First-principles data

Formula; Space group; Method; Remark; Mixing energy relative to Pd and Co in the Fm-3m structure [meV per atom]
CoPd; P4/mmm; PW91; doubtful: it includes the strain energy of another functional's geometry; 55.95